1. Ba2IrZn3Sn4 (P-4m2): r²SCAN volume-normalized absorption cross section of a small nanosphere in water (400–700 nm) 20 μm²/μm³, volume-normalized absorption cross section of a small nanosphere in water (700–1350 nm) 6.1 μm²/μm³
2. Ba8Sb (I4/mmm): r²SCAN calculated bandgap energy 0.00 eV